First-principles data

At the r²SCAN level, TlCu2TaS4 (Ama2) shows a formation energy of -0.76 eV/atom.
At the r²SCAN level, a (3 1 0)-oriented surface of Ba5Ag2Au2 (Cmce) shows a work function of 2.44 eV.